DFT results

crystal & symmetry & system & method & result \\
\hline
W$_{3}$MoS$_{2}$Se$_{6}$ & #6 & under uniaxial strain of +4.5% in the [010] direction, other dimensions fixed & HSE06@PBE & theoretical energy gap 1.19 eV \\
InGaAlN$_{3}$ & #156 & (11-20)-plane biaxial strain: -0.75% & PBE & lowest optical-branch frequency at the BZ center (negative for an imaginary mode) 116.2 1/cm; direction-averaged optical dielectric constant 7.822; isotropically averaged refractive index n(λ → ∞) 2.797 \\